Simulation summary

Formula, Case, Functional, Remark, Result
hydroxylated hexagonal La2O3(0001) with a surface OH concentration of 10.0 × 10¹⁴ cm⁻², "reaction O-H* + TaCl5 → O-TaCl4* + HCl (first ligand exchange), surface supercell of 1.20 nm²", ωB97M-V//r²SCAN+rVV10, not checked against measurements, "reaction energy from separated reactants to separated products -2.44 eV; reaction energy from separated reactants to adsorbed products, before desorption -2.72 eV; desorption energy of the gaseous product 0.28 eV"
amorphous La2Hf2O7, "reaction Hf-O + NH3 → Hf-NH2 + H-O of one molecule with one Hf-O bond, at one 2.03 Å bond picked for a low transition state, with the attacked Hf bonded to 6 O, and the leaving O to 1 Hf and 3 La at angles of 87°, 95° and 96° to the bond", rev-vdW-DF2 on r²SCAN+rVV10 geometries, the same calculation in r2SCAN+rVV10 missed its lab check on reaction energies; a learned potential made the glass; other bonds change too; the search is unsure in glasses with a metal; the attacked bond doesn't fully break, reaction energy relative to the gas-phase molecule and the pristine glass (negative = exothermic) 0.52 eV
reaction AlH2(iPr-amd)* → AlH2* + iPr-amd* on Al/Cu-terminated η2-CuAl(001) (axes b < c < a), "iPr-amd: N,N'-diisopropylacetamidinate", RPBE//rev-vdW-DF2, this method puts whole depositions too far uphill, ΔE of reaction with adsorbates at infinite separation -0.07 eV
amorphous SiO2 with 4.1×10¹⁴ OH/cm², "reaction O-H* + O-SiI3* → (O)2SiI2* + HI (later ligand exchange; following O-H* + SiI4 → O-SiI3* + HI; the grafted Si is bonded to one O of the surface), surface supercell of 1.45 nm²", r²SCAN+rVV10, not checked against measurements; one patch of a glass that a learned potential made, reaction energy to the separated products 0.39 eV; energy of reaction to the adsorbed products (desorption not included) 0.06 eV; desorption energy of the gaseous product 0.33 eV
"*NH3 → *NH2 + *H on CO*-precovered Rh(111), 9.9 CO* nm⁻²", A = 1.01 nm², optB88-vdW//rev-vdW-DF2, not checked against measurements, ΔE of reaction with adsorbates at infinite separation 1.07 eV
the reaction SiH3CH3* → CH3* + SiH3* on Si-terminated PtSi(011) (axes b < a < c) precovered with 15.8 Si per nm², 1.58 nm² cell, rev-vdW-DF2, not checked against measurements; the surface itself rearranges; the layer rearranges into a lower form than its reference; the search may have missed a lower arrangement of the layer, ΔE of reaction with adsorbates at infinite separation -1.29 eV
RuAl(110) with 1.0 Cl per nm² on its terrace, "etch step *RuCl2 + *Cl → RuCl3(g) (the Ru is an adatom, and takes Cl from the terrace), cell area 1.00 nm²", rev-vdW-DF2//r²SCAN+rVV10, not checked against measurements; its electronic state is in doubt; r2SCAN+rVV10's magnetism here may be an artefact, ΔE_rxn before desorption of the products 0.63 eV; reaction energy to the most stable adsorbed product state found 0.48 eV
Si0.5Ge0.5(100)(2×1) with one F per dimer atom, "etch step (*GeF)(*Si)2SiF + F(g) → (*GeF)(*Si)SiF2 + *Si• (F• breaking the Si-Si back bond), initial-state d(Si–F) = 1.59 Å, d(Si–Si) = 2.35, 2.36 Å, d(Si–Ge) = 2.47 Å, 1.22 nm² surface cell", rev-vdW-DF2//r²SCAN+rVV10, not checked against measurements; its electronic state is in doubt; one random arrangement of the alloy, "reaction energy referenced to the separated reactants -3.79 eV; product energy relative to the isolated reactants, at the most favourable site found -3.90 eV"
Al(CH3)Cl2* dissociation to AlCl2* + CH3* on NiAl(100)-Al, -, rev-vdW-DF2, this method puts whole depositions too far uphill, ΔE of reaction with adsorbates at infinite separation 0.14 eV
the reaction Ni(EtCp)2* + H* → Ni(EtCp)* + EtCpH* on Ni/Si-terminated NiSi(010) (axes b < a < c), EtCpH: 1-ethylcyclopentadiene, r²SCAN+rVV10//rev-vdW-DF2, this method puts whole depositions too far uphill, ΔE of reaction with adsorbates at infinite separation -2.85 eV
the reaction AlI2* → AlI* + I* on Al-terminated Ni2Al3(10-11), -, r²SCAN+rVV10//rev-vdW-DF2, this method puts whole depositions too far uphill, ΔE of reaction with adsorbates at infinite separation -0.69 eV
reaction Co(Me-amd)2* → Co(CH3NC(CH3)NCH2)(Me-amd)* + H* on Co/Si-terminated CoSi2(110), "Me-amd: N,N'-dimethylacetamidinate", optB88-vdW//rev-vdW-DF2, this method puts whole depositions too far uphill, ΔE of reaction with adsorbates at infinite separation -0.26 eV
non-crystalline silicon oxycarbide containing 9 atom % C but no H (simulation cell Si42C10O64), "reaction Si-O + CH3OH → Si-OCH3 + H-O of one molecule with one Si-O bond, single typical site: bond length 1.67 Å, Si under attack with 3 O and 1 C neighbors, departing O with 2 Si neighbors and a bond angle of 131°", rev-vdW-DF2 on r²SCAN+rVV10 geometries, the same calculation in r2SCAN+rVV10 missed its lab check on reaction energies; the glass is a bond-switching model, reaction energy relative to the gas-phase molecule and the pristine glass (negative = exothermic) 0.95 eV
CH3N(C)CHCH(O)N(CH2)CH3* → CH3N(C)CHCH(O)N(CH)CH3* + H* on Co(0001), -, r²SCAN+rVV10//rev-vdW-DF2, not checked against measurements; its magnetic state may differ from rev-vdW-DF2's, ΔE of reaction with adsorbates at infinite separation -0.07 eV
the reaction AlClI2* → AlClI* + I* on Al/Cu-terminated θ-CuAl2(101), -, RPBE//rev-vdW-DF2, this method puts whole depositions too far uphill, ΔE of reaction with adsorbates at infinite separation -0.14 eV
reaction Ir(cod)* + O* → Ir* + cyclo[CH(O)CH2CH2CHCHCH2CH2CH]* on Ir(100), "cod: 1,5-cyclooctadiene", r²SCAN+rVV10//rev-vdW-DF2, this method puts whole depositions too far uphill, ΔE of reaction with adsorbates at infinite separation 0.84 eV
reaction Si2H6* → 2 SiH3* on Ru(10-15) precovered with 2.4 Me-amd per nm², "1.69 nm² cell, Me-amd: N,N'-dimethylacetamidinate", RPBE//rev-vdW-DF2, not checked against measurements; an adsorbate has partly split; an adsorbed state may be short-lived; it may split as it lands, ΔE of reaction with adsorbates at infinite separation -1.23 eV
vitreous MgSiO3, "reaction Si-O + HCl → Si-Cl + H-O of one molecule with one Si-O bond, breaking one 1.62 Å bond picked to give a low-energy product, where the target Si has 4 bonds to O and the outgoing O has 1 to Si and 2 to Mg, the breaking one meeting the others at 93° and 145°", rev-vdW-DF2 on r²SCAN+rVV10 geometries, the same calculation in r2SCAN+rVV10 missed its lab check on reaction energies; a learned potential made the glass; other bonds change too; the search is unsure in glasses with a metal; the molecule splits at another bond first, reaction energy relative to the gas-phase molecule and the pristine glass (negative = exothermic) 0.46 eV
Hf(NH)F4* → Hf(NH)F3* + F* on Hf/N-terminated HfN(100), -, optB88-vdW//rev-vdW-DF2, this method puts whole depositions too far uphill, ΔE of reaction with adsorbates at infinite separation 0.44 eV
"a-SiC:H (42 at.% H, Si40C44H60)", "reaction Si-C + HBr → Si-Br + H-C of one molecule with one Si-C bond, min. found across such bonds", r²SCAN+rVV10, this method missed its lab check on reaction energies; the glass is a bond-switching model, reaction energy relative to the gas-phase molecule and the pristine glass (negative = exothermic) -1.53 eV
the reaction Mo(C6H6)* → Mo* + C6H6* on Mo/Si-terminated tetragonal MoSi2(110), -, rev-vdW-DF2, this method puts whole depositions too far uphill, ΔE of reaction with adsorbates at infinite separation 1.71 eV
surface step SiH3N(CH3)2* → N(CH3)2* + SiH3* on Si-terminated C54-TiSi2(111) with a preadsorbed Si coverage of 8.8 nm⁻², A = 1.36 nm², optB88-vdW//rev-vdW-DF2, not checked against measurements, ΔE of reaction with adsorbates at infinite separation -0.21 eV
reaction Al(CH3CH(CH2)CH3)(Cp)* → Al(Cp)* + CH3CH(CH2)CH3* on Al-terminated D023-ZrAl3(110), -, r²SCAN+rVV10//rev-vdW-DF2, this method puts whole depositions too far uphill, ΔE of reaction with adsorbates at infinite separation -0.14 eV
"H/Si(001)-(2×1), H-covered everywhere but the reaction site", "reaction AsHC(CH3)3* → AsH2* + CH2C(CH3)2(g) (β-hydride elimination; the group's β H atom goes to the As atom that bore the alkyl) at the two atoms of one dimer (Si-AsHC(CH3)3 and Si-H), surface supercell of 2.36 nm²", rev-vdW-DF2//r²SCAN+rVV10, not checked against measurements, reaction energy to the separated products 1.05 eV; energy of reaction to the adsorbed products (desorption not included) 0.85 eV; desorption energy of the gaseous product 0.20 eV